1. monoclinic Ba₅Nb₂O₉(O₂) [C2]: r²SCAN D_calc 6.15 g/cc, cohesive energy per atom 5.97 eV per atom
2. trigonal Ca₆Rh [P3̄1m]: r2SCAN+rVV10 magnetic moment per atom 0.00 μB per atom
3. FeGeOsO6 [P312]: r2SCAN with spin-orbit coupling in second variation r2SCAN m_orb at the site with the largest local moment 0.025 μ_B
4. triclinic ordered K₂HgI₁.₅Br₂.₅ [P1]: r2SCAN+rVV10 shear modulus G 5 GPa, Young's modulus of elasticity 14 GPa
5. trigonal Cs₂TeO₃ (cesium tellurite) [P3̄m1]: GGA-PBE magnetic moment per atom 0.00 μB per atom
6. Mg2RuCd [Fm-3m]: r2SCAN+rVV10 magnetic moment per atom 0.00 μB per atom
7. hexagonal YbGaAl [P6₃/mmc]: r²SCAN enthalpy of formation -0.54 eV per atom
8. orthorhombic LuCuS₂ [Pnma]: HSE calculated Eg 2.71 eV
9. hexagonal Eu₂BeZnSi₂ [P6̄m2]: r²SCAN enthalpy of formation -0.50 eV per atom
10. triclinic LiV₃S₆ [P1̄]: r²SCAN D_calc 3.26 g/cc, E_hull (compound itself excluded from the hull) 23 meV/atom, cohesive energy per atom 4.49 eV per atom, electronic density of states at the Fermi level N(EF) 0.32 per eV per atom
11. monoclinic NH₄FeS₂ [C2/m], transition: Néel: r2SCAN linear response, mean field Néel temperature in the mean-field approximation (linear response) 2053 K
12. Cr5Si3 [I4/mcm]: GGA-PBE shear modulus G 135 GPa, Young's modulus of elasticity 338 GPa